Calculated properties

Formula & Symmetry & Method & Result \\
\hline
intermetallic Mg$_{6}$AuBi$_{2}$ & No. 189 & r2SCAN & gold 5d density of states at the Fermi energy per eV per gold atom 0.010; bismuth 6s density of states at the Fermi energy per eV per bismuth atom 0.002; bismuth 6p density of states at the Fermi energy per eV per bismuth atom 0.41 \\
intermetallic Ti$_{4}$TaIn & No. 12 & r2SCAN & titanium 3d density of states at the Fermi energy per eV per titanium atom 1.01; tantalum 5d density of states at the Fermi energy per eV per tantalum atom 0.87; indium 5s density of states at the Fermi energy per eV per indium atom 0.032; indium 5p density of states at the Fermi energy per eV per indium atom 0.41 \\
intermetallic CaIn$_{2}$SnBi$_{2}$ & No. 26 & r²SCAN+rVV10 & calcium 3d density of states at the Fermi energy per eV per calcium atom 0.33; indium 5s density of states at the Fermi energy per eV per indium atom 0.11; indium 5p density of states at the Fermi energy per eV per indium atom 0.32; tin 5s density of states at the Fermi energy per eV per tin atom 0.062; tin 5p density of states at the Fermi energy per eV per tin atom 0.37; bismuth 6s density of states at the Fermi energy per eV per bismuth atom 0.040 \\
intermetallic BaIrCuGa & No. 160 & r2SCAN & barium 5d density of states at the Fermi energy per eV per barium atom 0.40; iridium 5d density of states at the Fermi energy per eV per iridium atom 0.65; copper 3d density of states at the Fermi energy per eV per copper atom 0.14; gallium 4s density of states at the Fermi energy per eV per gallium atom 0.053; gallium 4p density of states at the Fermi energy per eV per gallium atom 0.56 \\
Sc4GeN3 & P63/mmc & r2SCAN & scandium 3d density of states at the Fermi energy per eV per scandium atom 0.22; germanium 4s density of states at the Fermi energy per eV per germanium atom 0.012; germanium 4p density of states at the Fermi energy per eV per germanium atom 0.18; nitrogen 2p density of states at the Fermi energy per eV per nitrogen atom 0.013 \\
hafnium zirconium carbide HfZrC & No. 12 & r2SCAN & hafnium 5d density of states at the Fermi energy per eV per hafnium atom 0.70; zirconium 4d density of states at the Fermi energy per eV per zirconium atom 0.75; carbon 2p density of states at the Fermi energy per eV per carbon atom 0.13 \\
Nb2RhPt & I4/mmm & r2SCAN & niobium 4d density of states at the Fermi energy per eV per niobium atom 0.96; rhodium 4d density of states at the Fermi energy per eV per rhodium atom 0.40; platinum 5d density of states at the Fermi energy per eV per platinum atom 0.21 \\
yttrium rhodium arsenide Y$_{2}$RhAs & No. 38 & r2SCAN & yttrium 4d density of states at the Fermi energy per eV per yttrium atom 0.092; rhodium 4d density of states at the Fermi energy per eV per rhodium atom 0.12; arsenic 4s density of states at the Fermi energy per eV per arsenic atom 0.004; arsenic 4p density of states at the Fermi energy per eV per arsenic atom 0.069 \\
chromium iron arsenide CrFe$_{2}$As$_{6}$ & No. 10 & r2SCAN & chromium 3d density of states at the Fermi energy per eV per chromium atom 1.12; iron 3d density of states at the Fermi energy per eV per iron atom 0.30; arsenic 4s density of states at the Fermi energy per eV per arsenic atom 0.006; arsenic 4p density of states at the Fermi energy per eV per arsenic atom 0.11 \\
intermetallic WAl$_{2}$ & No. 63 & r2SCAN & tungsten 5d density of states at the Fermi energy per eV per tungsten atom 0.61; aluminum 3p density of states at the Fermi energy per eV per aluminum atom 0.058 \\
intermetallic Ru$_{5}$Ir$_{3}$ & No. 25 & r2SCAN & ruthenium 4d density of states at the Fermi energy per eV per ruthenium atom 0.74; iridium 5d density of states at the Fermi energy per eV per iridium atom 0.76 \\
strontium rhodium arsenide Sr$_{2}$Rh$_{12}$As$_{7}$ & No. 174 & r2SCAN & strontium 4d density of states at the Fermi energy per eV per strontium atom 0.23; rhodium 4d density of states at the Fermi energy per eV per rhodium atom 0.80; arsenic 4s density of states at the Fermi energy per eV per arsenic atom 0.050; arsenic 4p density of states at the Fermi energy per eV per arsenic atom 0.25 \\
intermetallic MgNi$_{4}$Ga$_{8}$ & No. 139 & r2SCAN & nickel 3d density of states at the Fermi energy per eV per nickel atom 0.46; gallium 4s density of states at the Fermi energy per eV per gallium atom 0.072; gallium 4p density of states at the Fermi energy per eV per gallium atom 0.26 \\
intermetallic ScTiPd$_{4}$ & No. 63 & r2SCAN & scandium 3d density of states at the Fermi energy per eV per scandium atom 0.59; titanium 3d density of states at the Fermi energy per eV per titanium atom 1.25; palladium 4d density of states at the Fermi energy per eV per palladium atom 0.16 \\
NaCl-type scandium monoselenide & - & r2SCAN & scandium 3d density of states at the Fermi energy per eV per scandium atom 1.05; selenium 4p density of states at the Fermi energy per eV per selenium atom 0.067 \\
rhodium platinum antimonide RhPtSb$_{6}$ & No. 12 & r²SCAN+rVV10 & rhodium 4d density of states at the Fermi energy per eV per rhodium atom 0.70; platinum 5d density of states at the Fermi energy per eV per platinum atom 0.49; antimony 5s density of states at the Fermi energy per eV per antimony atom 0.13; antimony 5p density of states at the Fermi energy per eV per antimony atom 0.32 \\